First-principles data

DFT-r2SCAN gives Mg₄B₆O₁₂Te in I-43m a volumetric mass density of 3.36 g cm⁻³, a decomposition energy (negative if stable) of 27 meV/atom and an E_coh of 6.06 eV/atom.

DFT-r2SCAN gives NaAu2Tl in Cmcm a volumetric mass density of 11.46 g cm⁻³, an E_coh of 2.70 eV/atom and an electronic DOS g(E_F) of 0.292 per eV per atom.

DFT-r2SCAN gives Ti₃MoC₄ in Pm-3m a shear modulus μ of 214 GPa and a modulus of elasticity of 515 GPa.

DFT-r2SCAN gives a (001)-oriented surface of YB₂C₂ in I4/mcm a surface energy of 1.69 J/m².

r2SCAN+rVV10 gives SbTe in P-3m1 a volumetric mass density of 6.39 g cm⁻³, a decomposition energy (negative if stable) of 2 meV/atom, an E_coh of 2.76 eV/atom and an electronic DOS g(E_F) of 0.02 per eV per atom.

DFT-r2SCAN predicts that MgHf2N3 in Cmmm has a reflectance contrast between polarisations at 555 nm of 32 points.

r2SCAN+U predicts that NiV₃O₈ in P1 has an E_form of -2.15 eV/atom.

r2SCAN+U+rVV10 predicts that V2BrClF4 in P21/m has a magnetic moment per atom of 0.00 Bohr magnetons per atom.

DFT-PBEsol predicts that a (100)-oriented surface of ScMnCo₄Al₂ in P4/mmm has a surface energy of 2.41 J/m².

DFT-HSE06 gives Dy₂Se₃ in Pnma (remark: 4f levels left out) a calculated lowest direct bandgap of 0.99 eV.

Meep, on r2SCAN with the gap of HSE06 predicts that Tl2SnI6 in Fm-3m has a wire-grid polarizer extinction ratio at 193 nm of 14.6 dB and a WGP transmittance at 193 nm of 26 %.

HSE06+D3 gives PbBi₂Te₄ in R-3m a magnetic moment per atom of 0.00 Bohr magnetons per atom.

r2SCAN+rVV10 gives Cd₃Se₂S in Cc a calculated E_gap of 1.16 eV.

r2SCAN+U predicts that CuSc₃O₅ in Pbam has a cell volume per atom of 12.0 Å³/atom.

r2SCAN+rVV10 predicts that Mg4Pd3CuGeSb3 in R3m has an E_form of -0.52 eV/atom.

DFT-r2SCAN gives ZnGa₅Ge₂N₈ in P-42m an E_form of -0.40 eV/atom.